Simulation summary

When V_N⁰ in orthorhombic K₂HfZr₃N₆ (space group Amm2) (N-rich limit) is calculated with DFT (r2SCAN), the E_form is 3.9 eV.
We ran r²SCAN+U on Vac_V⁰ in orthorhombic V₃(BO₃)₂ (space group Pnnm) (V-rich limit) and found that its E_form is 1.3 eV.
When V_Dy⁰ in orthorhombic DyRuSi₂ (space group Cmcm) (Dy-rich limit) is calculated with DFT (r2SCAN), the E_form is 4.6 eV.
We ran DFT (r2SCAN) on V_N⁰ in hexagonal ZrRe₃N₆ (space group P6₃/mcm) (N-rich limit) and found that its E_form is 0.0 eV.
When V_Sb⁰ in trigonal Bi₂SbTe₃ (space group P-3m1) (Sb-rich limit) is calculated with r²SCAN+rVV10, the E_form is 1.9 eV.
We ran r²SCAN+rVV10 on a neutral S vacancy in RuIrSbTeS2 (space group P21) (S-rich) and found that its E_form is 3.6 eV.
We ran DFT (PBEsol) on V_Cu⁰ in 3R-cuprous aluminate (Cu-rich limit) and found that its E_form is 1.1 eV.
When V_Mg⁰ in orthorhombic Mg₂CdSb₂ (space group Ibca) (Mg-rich limit) is calculated with DFT (r2SCAN), the E_form is 2.3 eV.
We ran DFT (r2SCAN) on V_N⁰ in orthorhombic Li₃CoN₂ (space group Ibam) (N-rich limit) and found that its E_form is 1.5 eV.
When V_O⁰ in orthorhombic Lu₂Zn₆Th₂O₆S₇ (space group Amm2) (O-rich limit) is calculated with DFT (r2SCAN), the E_form is 6.9 eV.
When V_O⁰ in orthorhombic scandium molybdate (O-rich limit) is calculated with DFT (r2SCAN), the E_form is 5.3 eV.
We ran DFT (r2SCAN) on V_O⁰ in cubic neodymium pyrogermanate (space group Fd-3m) (O-rich limit) and found that its E_form is 5.4 eV.
When V_O⁰ in monoclinic Al₉O₁₂(AsO₄) (space group P2₁) (O-rich limit) is calculated with DFT (r2SCAN), the E_form is 3.1 eV.
When a neutral O vacancy in CaFe4(AsO4)2(SO4)4 (space group P1) (O-rich) is calculated with r²SCAN+rVV10, the E_form is 2.1 eV.
We ran DFT (r2SCAN) on V_Y⁰ in rhombohedral Y₄AgSi₃As₂ (space group R-3m) (Y-rich limit) and found that its E_form is 4.1 eV.
We ran PBE0 on V_O⁰ in monoclinic TlNbO₄ (space group P2/c) (O-rich limit) and found that its E_form is 2.1 eV.
When V_O⁰ in monoclinic AgSbSiO₅ (space group C2/c) (O-rich limit) is calculated with DFT (r2SCAN), the E_form is 3.2 eV.
We ran DFT (r2SCAN) on V_N⁰ in hexagonal MgAl₂N₂ (space group P6₃/mmc) (N-rich limit) and found that its E_form is 4.8 eV.
When Vac_O⁰ in triclinic V₂Si₄O₁₃ (space group P1) (O-rich limit) is calculated with DFT (r2SCAN), the E_form is 2.3 eV.
When a neutral Ni vacancy in CaNiFeO(PO4)2 (space group Pnma) (Ni-rich) is calculated with r²SCAN+U, the E_form is 4.4 eV.
When V_Ag⁰ in orthorhombic Cs₂AgNbTe₄ (space group Fddd) (Ag-rich limit) is calculated with r²SCAN+rVV10, the E_form is 1.4 eV.
We ran r²SCAN+rVV10 on V_Cd⁰ in tetragonal HgCd₃Zn₂Te₂Se₄ (space group P-4m2) (Cd-rich limit) and found that its E_form is 2.6 eV.
We ran DFT (r2SCAN) on V_Mn⁰ in trigonal MnCo₃Si₆ (space group P-3m1) (Mn-rich limit) and found that its E_form is -0.1 eV.
When V_O⁰ in rhombohedral CuSc₇O₁₂ (space group R-3) (O-rich limit) is calculated with DFT (r2SCAN), the E_form is 2.4 eV.